Calculated properties

compound	method	r(Ir–C) for the bond formed in the first product [Å]	Mayer bond index for the Ir-C bond formed in the first product	net atomic charge of Ir in the first product by Hirshfeld partitioning [e]	distance between the newly bonded Al and F atoms in the second product [Å]	Mayer bond order of the second product's new aluminum–fluorine bond	q_Hirshfeld(Al) in product 2 [e]
the gas-phase ligand exchange Ir(CH3)F5 + Al(CH3)3 → Ir(CH3)2F4 + Al(CH3)2F	ωB97X-D3(BJ)	2.04	0.91	0.60	1.67	1.06	0.65